At the vdW-DF-cx level, CdHg2S2Se in C2 shows a computed widest gap near the Fermi level of 0.929 eV and a computed gap between filled and empty levels of 0.929 eV. According to GGA-PBEsol, Te substituting for Sb in Al5As3Sb2 in Cm (1 in 6) has a computed widest gap near the Fermi level of 0.815 eV and a computed gap between filled and empty levels of 0.000 eV.